RhPtP (F-43m) was studied in r2SCAN, where its cell volume per atom equals 14.6 Å³ per atom.
MnZr2Hf6 (P-62m) was studied in r2SCAN, where its cell volume per atom equals 21.7 Å³ per atom.